According to DFT (PBEsol), Ga$_{2}$Rh$_{3}$Ca (P6/mmm) has a shear modulus G of 69 GPa and an E of 177 GPa. According to r2SCAN meta-GGA, AuWTa (P4/mmm) has a density ρ of 18.46 g cm⁻³, an energy relative to competing phases of 32 meV/atom, a cohesive energy of 6.52 eV per atom and an electronic DOS g(E$_{F}$) of 0.43 per eV per atom. According to HSE06+D3, NbSCl (P-3m1) has a formation energy from the elements of -1.4 eV per atom. At the HSE06+D3 level, Mg4CdS5 (I4/m) shows a computed band gap E$_{g}$ of 3.1 eV. At the r2SCAN+rVV10 level, CdCu$_{2}$SiS$_{4}$ (I$\bar{4}$) shows a formation energy from the elements of -0.6 eV per atom. According to r2SCAN+rVV10, CdTe (Pnnm) has a shear modulus G of 12 GPa and an E of 31 GPa. Experiment gives CdTe (F-43m) a shear modulus of 14 GPa (polycrystal, 298 K). Experiment gives CdTe (phase not stated) a Young's modulus of 35.9 GPa (polycrystal, 77 K, hot-pressed Irtran). According to r2SCAN meta-GGA, a (001)-oriented W$_{3}$TaTi$_{22}$Sc$_{7}$N$_{33}$ surface (Cm) has an E$_{surf}$ of 2.0 J m⁻². At the r2SCAN meta-GGA level, In$_{4}$Ag$_{3}$O$_{8}$ (P2/m) shows a cell volume per atom of 15 A^3/atom. At the r2SCAN meta-GGA level, NbBaCN (P4/nmm) shows a cell volume per atom of 18 A^3/atom. At the the study of adsorption in BEEF-vdW (on RPBE's structures) level, a (0001)-oriented Al$_{2}$Co$_{3}$Ge$_{4}$ surface (P$\bar{3}$m1) (slab: large) shows a σ(E$_{ads}$) of COOH from the BEEF-vdW ensemble of 0.22 eV, a σ(E$_{ads}$) of HCOO from the BEEF-vdW ensemble of 0.24 eV and a BEEF-vdW ensemble standard deviation of E$_{ads}$(COOH) − E$_{ads}$(HCOO) of 0.17 eV. At the r2SCAN meta-GGA level, the (001) surface of NiPd3Hg2Al3 (I4mm) (slab: large) shows a r2SCAN-calculated hydrogen adsorption energy ΔE_H of 0.32 eV, a r2SCAN-calculated oxygen adsorption energy ΔE_O of 1.73 eV and a r²SCAN adsorption energy difference ΔE_H* − ΔE_O* of -1.41 eV. According to r2SCAN+rVV10, a (201)-oriented Mg$_{2}$Dy$_{15}$I$_{15}$Cl$_{32}$ surface (P1) has an E$_{surf}$ of 0.1 J m⁻².